Calculated properties

| Compound | Space group | System | Functional | Remark | Result |
|---|---|---|---|---|---|
| Ba₂Cu₃BiO₆(1 0 1) surface | #123 | film thickness 3.7 Å | r²SCAN | - | ⟨d_NN⟩ 2.013 Å; distance between the top and bottom atomic planes of the slab 2.444 Å; minimum nearest-neighbour distance 1.744 Å |
| TiNbC₂(1 1 0) surface | #123 | film thickness 8.8 Å | r²SCAN | - | ⟨d_NN⟩ 2.132 Å; distance between the top and bottom atomic planes of the slab 6.708 Å; minimum nearest-neighbour distance 2.046 Å |
| orthorhombic SrCuO₂(1 0 0) surface | - | film thickness 7.2 Å | r²SCAN | - | ⟨d_NN⟩ 1.999 Å; distance between the top and bottom atomic planes of the slab 5.340 Å; minimum nearest-neighbour distance 1.859 Å |
| YSc2Al6 | P6/mmm | (10-10) surface, 20.1 Å film | r²SCAN | - | ⟨d_NN⟩ 2.733 Å; distance between the top and bottom atomic planes of the slab 18.26 Å; minimum nearest-neighbour distance 2.541 Å |
| CaAu₃Zn₃ | - | (0001) thin film, approximately 10 Å thick, indexed in the ordered unit cell, with La on the outermost Ca sites | PBEsol | - | ⟨d_NN⟩ 2.614 Å; out-of-plane distance between the outermost atoms 9.126 Å; distance from a substituent to the closest unsubstituted atom of the slab 2.951 Å |
| K₂AuAgO₄(0 1 0) surface | #38 | film thickness 10.7 Å | HSE06 | - | ⟨d_NN⟩ 2.144 Å; distance between the top and bottom atomic planes of the slab 8.580 Å; minimum nearest-neighbour distance 1.976 Å |
| V₅Ru₆Zn(0 1 0) surface | #65 | film thickness 12.6 Å | r²SCAN | - | ⟨d_NN⟩ 2.513 Å; distance between the top and bottom atomic planes of the slab 10.79 Å; minimum nearest-neighbour distance 2.402 Å |
| CuGeAsSe(112̄0) surface | #160 | film thickness 7.9 Å | r²SCAN | - | ⟨d_NN⟩ 2.371 Å; distance between the top and bottom atomic planes of the slab 6.704 Å; minimum nearest-neighbour distance 2.317 Å |
| VPd(1 0 0) surface | #129 | film thickness 4.6 Å | r²SCAN | - | ⟨d_NN⟩ 2.380 Å; distance between the top and bottom atomic planes of the slab 3.632 Å; minimum nearest-neighbour distance 2.105 Å |
| BaPtGa₂(112̄0) surface | #166 | film thickness 4.3 Å | r²SCAN | - | ⟨d_NN⟩ 2.702 Å; distance between the top and bottom atomic planes of the slab 2.877 Å; minimum nearest-neighbour distance 2.471 Å |
| Cs₄RuO₄(1 0 0) surface | #87 | film thickness 8.5 Å | HSE06 | not the ground state | ⟨d_NN⟩ 2.303 Å; distance between the top and bottom atomic planes of the slab 7.975 Å; minimum nearest-neighbour distance 1.850 Å |
| ordered Cd₀.₈Hg₀.₂Se₀.₂Te₀.₈(0 1 0) surface | #8 | film thickness 4.5 Å | HSE06 | - | ⟨d_NN⟩ 2.692 Å; distance between the top and bottom atomic planes of the slab 3.062 Å; minimum nearest-neighbour distance 2.578 Å |
| K5AuP2 | R-3m | (11-20) surface, 11.1 Å film | PBEsol | - | ⟨d_NN⟩ 2.903 Å; distance between the top and bottom atomic planes of the slab 9.307 Å; minimum nearest-neighbour distance 2.376 Å |
| Mn₂Rh₃Ge(0 1 0) surface | #65 | film thickness 6.4 Å | PBEsol | - | ⟨d_NN⟩ 2.525 Å; distance between the top and bottom atomic planes of the slab 4.348 Å; minimum nearest-neighbour distance 2.438 Å |
| BaPdP(1 0 0) surface | #109 | film thickness 8.7 Å | r²SCAN | - | ⟨d_NN⟩ 2.657 Å; distance between the top and bottom atomic planes of the slab 7.161 Å; minimum nearest-neighbour distance 2.294 Å |
| Nb₂CoNi₃(101̄0) surface | #194 | film thickness 4.1 Å | PBEsol | - | ⟨d_NN⟩ 2.381 Å; distance between the top and bottom atomic planes of the slab 2.767 Å; minimum nearest-neighbour distance 2.324 Å |
| SrSO3 | P21/m | (010) surface, 10.5 Å film | r²SCAN | - | ⟨d_NN⟩ 1.729 Å; distance between the top and bottom atomic planes of the slab 10.12 Å; minimum nearest-neighbour distance 1.504 Å |
| ZrPd7As2 | I4/mmm | (100) surface, 8.1 Å film | r²SCAN | - | ⟨d_NN⟩ 2.548 Å; distance between the top and bottom atomic planes of the slab 6.323 Å; minimum nearest-neighbour distance 2.471 Å |
| MoCo₃Al₂(1 0 1) surface | #123 | film thickness 5.2 Å | r²SCAN | - | ⟨d_NN⟩ 2.388 Å; distance between the top and bottom atomic planes of the slab 4.438 Å; minimum nearest-neighbour distance 2.353 Å |
| BaIrSbO₆(112̄0) surface | #149 | film thickness 10.6 Å | r²SCAN | - | ⟨d_NN⟩ 1.981 Å; distance between the top and bottom atomic planes of the slab 10.68 Å; minimum nearest-neighbour distance 1.716 Å |
| ordered Sr₀.₅Ca₀.₅O₂(0 1 0) surface | #12 | film thickness 9.5 Å | HSE06 | - | ⟨d_NN⟩ 1.787 Å; distance between the top and bottom atomic planes of the slab 7.211 Å; minimum nearest-neighbour distance 1.466 Å |
| La6CSb2 | Fm-3m | (111) surface, 17.3 Å film | r²SCAN | - | ⟨d_NN⟩ 2.749 Å; distance between the top and bottom atomic planes of the slab 14.67 Å; minimum nearest-neighbour distance 2.468 Å |
| ZrS₂I₂ | #12 | isolated sheet, 1-layer slab | HSE06+D3 | - | ⟨d_NN⟩ 2.511 Å; out-of-plane distance between the outermost atoms 3.953 Å; lattice parameter along the a axis 7.299 Å; lattice parameter b 12.37 Å |
| CaIr₂In₇(1 0 0) surface | #139 | film thickness 6.8 Å | r²SCAN | - | ⟨d_NN⟩ 2.814 Å; distance between the top and bottom atomic planes of the slab 5.173 Å; minimum nearest-neighbour distance 2.618 Å |